LaMnRuP2 (I-4m2) / PBEsol / volume: 16.2 Å³/atom
GdTaO4 (P2/c), Co substituting for Ta, 1 in 4 / PBEsol / lattice constant a: 5.112 Å / lattice constant b: 5.455 Å / lattice constant c: 5.296 Å / mean distance from the doped site to its 6 nearest neighbours: 1.890 Å / change in volume per atom: -1.887 %
V3C (Pmmn) / r2SCAN / density of states within about 0.2 eV of the Fermi level: 0.557 states/eV per atom
Nb3S4 (P-3m1), atomically thin sheet, 1L / LDA / work function: 5.92 eV
(010)-oriented SnGeSi surface (Imma), 6.3 Å thick hydrogen-passivated film / LDA / ionization energy: 4.12 eV
(110)-oriented Ta2Nb5 surface (I4/mmm), 9.3 Å thick film / r2SCAN / mean distance to the nearest neighbour: 2.754 Å / distance between the film's outermost nuclei: 6.886 Å / shortest distance between two atoms: 2.738 Å
(100)-oriented Rh2O3(II)-type gallium oxide surface, 11.0 Å thick film / MACE-MPA-0 (machine-learned potential) / surface energy: 1.13 J/m2
La5Ru2Ga (Fmmm), Pb_Ga defect, 1 of 4 replaced / HISS (remark: doubtful: the cells may differ in a second way, such as a distortion that only some of them made, so their differences needn't come from the stated change) / density of states within about 0.4 eV of the Fermi level: 0.636 states/eV per atom
La2InGe (Amm2), neutral La vacancy (next to 4 Ge and 3 In), 28-atom cell / HSE06 / density of states within about 0.4 eV of the Fermi level: 0.615 states/eV per atom
FeCo4Pt, thin (10-10)-oriented layer, thickness of about 10 Å, with substitution of the outermost Co by Mn / PBEsol / work function: 4.01 eV
Rb2IrO2F4 (C2/m), S substituting for O, 1 in 8 / r2SCAN+rVV10 (remark: doubtful: it includes the strain energy of another functional's geometry) / substitution energy: 1.99 eV
Y2NCl3 (Pbcn), Br substituting for Cl (3-fold site), 1 in 12 / PBEsol / calculated widest gap near the Fermi level: 3.515 eV / calculated gap between filled and empty levels: 3.515 eV
(010)-oriented La3RuSn surface (P21/m), 7.2 Å thick film / r2SCAN (remark: doubtful: it includes the strain energy of another functional's geometry) / surface energy: 0.96 J/m2
Fe2PdNi9 (P4/mmm) / PBEsol / density of states within about 0.4 eV of the Fermi level: 1.030 states/eV per atom / spin polarisation near the Fermi level: -52.74 % / largest spin moment on one atom: 2.838 μB
(0001)-oriented Ir3Rh surface (P63/mmc), 4.4 Å thick film / MACE-MPA-0 (machine-learned potential) / surface energy: 2.38 J/m2
Zn2Hg2S3Se (Pm) / PBEsol / bulk modulus: 65 GPa